When SrCaHf2N4 (space group P4mm) is calculated with GGA-PBEsol, the lowest optical phonon at the zone centre (negative if imaginary) is -74.55 cm⁻¹, the mean electronic relative permittivity is 6.825 and the long-wavelength refractive index (mean over directions) is 2.613.